formula	case	functional	remark	result
SiH₃Cl* → SiH₃* + Cl* on CoSi(100) (Co/Si-terminated) with 3.2 nm⁻² of preadsorbed N,N'-dimethylacetamidinate	1.56 nm² cell, Me-amd: N,N'-dimethylacetamidinate	harmonic transition-state theory on optB88-vdW//rev-vdW-DF2	the same calculation in rev-vdW-DF2 missed its lab check on clean surfaces' barriers; the surface itself rearranges; the layer rearranges into a higher form than its reference, and a lower one may exist; it may split as it lands; the layer has a lower arrangement that the search missed	log10 of the forward rate constant in s⁻¹ (200 °C) 5.8; log10 of the forward rate constant in s⁻¹ (300 °C) 7.1; log10 of the forward rate constant in s⁻¹ (400 °C) 7.9
amorphous 1:4:1 indium-gallium-zinc oxide	Ga atom (bonded to 4 O; to 5 O without the defect; 2.37 Å from the defect) at an O vacancy holding one H (charge -1; as H on metal; the missing O was bonded to 3 Ga and 1 Zn; nearest metals Ga at 1.5 Å, Ga at 1.8 Å, Zn at 2.2 Å, Ga at 2.4 Å and Zn at 3.4 Å)	DFT (r2SCAN)	such values missed their lab check; a learned potential made the glass; it may ionize in a larger cell; metals trap two of the electrons, and in HSE06 such forms are almost never as stable as charge +1	quadrupole coupling C_Q of ⁷¹Ga -17.5 MHz; field-gradient asymmetry η 0.89